Co$_{2}$RuGa$_{4}$ (I4/mmm, tetragonal) by DFT (r2SCAN) => density of states at the Fermi energy 0.25 per eV per atom